DFT results

crystal	symmetry	case	functional	net magnetization [μB/atom]
Heusler FeCo2In	Fm-3m	(001) in-plane biaxial strain of +3%	r²SCAN	1.39